OsSi2 in Cmce; r²SCAN; formation energy from the elements: -0.48 eV atom⁻¹ [experiment: formation enthalpy -114.7 kJ/mol]
Ra$_2$CuCl$_6$ in P2$_1$/c, #14; r²SCAN+rVV10; formation energy from the elements: -2.23 eV atom⁻¹
K8O3I2 in C2/m; r²SCAN+rVV10; formation energy from the elements: -1.32 eV atom⁻¹
Sr$_4$ZnTi$_3$O$_{12}$ in Im-3m, #229; r²SCAN; formation energy from the elements: -2.99 eV atom⁻¹
C7H13FeNO9 in P-1; r²SCAN+U+rVV10; formation energy from the elements: -0.82 eV atom⁻¹
RaSnTeO6 in P312; r²SCAN; formation energy from the elements: -1.92 eV atom⁻¹
ThHSI in R3m, #160; r²SCAN+rVV10; formation energy from the elements: -1.55 eV atom⁻¹
SrLaRu$_2$Si$_2$ in P4mm, #99; r²SCAN; formation energy from the elements: -0.73 eV atom⁻¹
LaNi$_2$GaSn in P4/nmm, #129; r²SCAN; formation energy from the elements: -0.56 eV atom⁻¹
Sr2MgIrGa2 in Ibam; r²SCAN; formation energy from the elements: -0.43 eV atom⁻¹
ZrCuAl$_2$ in R-3m, #166; r²SCAN; formation energy from the elements: -0.52 eV atom⁻¹
La$_2$PdP$_2$ in P6$_3$/mmc, #194; r²SCAN; formation energy from the elements: -1.59 eV atom⁻¹